| Formula | Case | Method | Remark | E_removal (easiest site found, any ligands from the surface) [eV] |
|---|---|---|---|---|
| S/Ir(111) with 15.7 S atoms nm⁻² adsorbed on the originally clean surface | removal of one surface atom as Ir(g), 0.76 nm² supercell | RPBE//r²SCAN+rVV10 | not checked against measurements; a rebuilt layer, which a real surface needn't reach; an upper bound | 6.50 |